First-principles data

According to DFT (r2SCAN), Mg4AgAu2 (R-3m, #166) has a reflectance (450 nm) of 65 %, a reflectance (550 nm) of 65 %, a reflectance (633 nm) of 77 % and a reflectance (650 nm) of 79 %.

At the DFT (r2SCAN) level, PdAuZn4 (C2/m, #12) shows a mean Bader basin volume (Pd) of 18.3 Å³, a mean Bader basin volume (Au) of 21.3 Å³ and a mean Bader basin volume (Zn) of 13.5 Å³.

According to DFT (r2SCAN), Nb4V3Rh (P4/mmm, #123) has a plasma frequency of 5.01 eV, a rms Fermi velocity of 4.20 ×10⁵ m/s, a resistivity times mean free path of 8.75 ×10⁻¹⁶ Ω m², a lowest plasma frequency of 4.01 eV, a highest plasma frequency of 5.44 eV and a resistivity times mean free path along best axis of 7.21 ×10⁻¹⁶ Ω m².

According to DFT (r2SCAN), Zr2IrSi (Amm2, #38) has a width of hyperbolic range of 0.00 eV and a mean interband ε2 from 800 to 2500 nm of 36.

At the DFT (r2SCAN) level, FrTlPb (Cm, #8) shows an electrons per atom (filled shells, Tl 6s) of 1.7, a band centre from the Fermi level (filled shells, Tl 6s) of -5.90 eV, an electrons per atom (filled shells, Tl 6p) of 1.7, a band centre from the Fermi level (filled shells, Tl 6p) of -2.40 eV, an electrons per atom (filled shells, Pb 6s) of 1.7 and a band centre from the Fermi level (filled shells, Pb 6s) of -8.17 eV.

At the r2SCAN+rVV10 level, Sr7Sb3O2 (I4/mmm, #139) shows an interband ε2 (3 eV) of 9.0 and an interband ε2 (5 eV) of 6.2.

According to DFT (r2SCAN), ScMg2Sn (P4/mmm) has a permittivity at 633 nm (ε1) of 6.5 and a permittivity at 633 nm (ε2) of 17.

At the DFT (r2SCAN) level, BaCuTe2S4 (I-42m, #121) shows a mean Bader charge (Ba) of 1.51 e, a mean Bader charge (Cu) of 0.58 e, a mean Bader charge (Te) of 0.61 e and a mean Bader charge (S) of -0.83 e.

According to DFT (r2SCAN), NiPdSe2 (P-1, #2) has a mean Bader basin volume (Ni) of 12.1 Å³, a mean Bader basin volume (Pd) of 20.3 Å³ and a mean Bader basin volume (Se) of 25.4 Å³.

At the DFT (r2SCAN) level, the 119Sn Mössbauer spectrum of SrPt2SnSi (P4/nmm, #129) shows an isomer shift against CaSnO3 or SnO2 (Sn) of 1.81 mm/s, a quadrupole splitting (Sn) of 1.07 mm/s, a field gradient Vzz (Sn) of -12.9 ×10²¹ V/m² and a field gradient's asymmetry (Sn) of 0.00.

According to r2SCAN+rVV10, La2AgSe (Cmcm) has an electrons per atom (filled shells, Se 4p) of 4.4 and a band centre from the Fermi level (filled shells, Se 4p) of -4.35 eV.

According to DFT (r2SCAN), ScCo2Sn (Fm-3m) has a nearest neighbours (Co–Sn) of 2.69 Å and a nearest neighbours (Sc–Co) of 2.69 Å.